{"compound": "otherwise H-covered Si(110)", "system": "band of the antisymmetric Si-Cl stretch of Cl bonded to Si (2 modes per cell) at the reacting site after the step SiHCl3(g) → SiCl3* + H* (at two bonded surface atoms (bare Si and bare Si)), 1.3 nm² cell", "method": "DFT (PBEsol)", "remark": "the product may have lower forms", "average bond length for the stretching mode [Å]": 2.057}
{"compound": "Q³ α-cristobalite SiO2(101) surface (4.9 SiOH nm⁻²)", "system": "band of the O-H stretch of weakly hydrogen-bonded OH bonded to Si (one mode per cell) at the reacting site before the step O-H* + GaMe3 → O-GaMe2* + CH4, slab model with a cell area of 1.6 nm²", "method": "DFT (PBEsol)", "average bond length for the stretching mode [Å]": 0.985}
{"compound": "adsorbate-free β-Si3N4(0001) surface", "system": "band of the N-C stretch of CH2 bonded to C and N (mixed with the rock of CH3 bonded to C; the 3rd highest in wavenumber of 3 such; one mode per cell) at the reacting site after the step Hf(NEtMe)4 → Hf(NEtMe)3* + NEtMe*, slab model with a cell area of 1.5 nm²", "method": "rev-vdW-DF2", "remark": "the product may have lower forms", "average bond length for the stretching mode [Å]": 1.513}